First-principles data

Q: What does r²SCAN give for orthorhombic Sn3Sr2 (Immm)?
A: The average partial charge on strontium by Bader partitioning is 1.35 e and the average partial charge on tin by Bader partitioning is -0.90 e.

Q: What does r²SCAN give for hexagonal Hf2MgC (P6_3/mmc)?
A: The average partial charge on magnesium by Bader partitioning is 1.11 e, the average partial charge on hafnium by Bader partitioning is 0.62 e and the average partial charge on carbon by Bader partitioning is -2.34 e.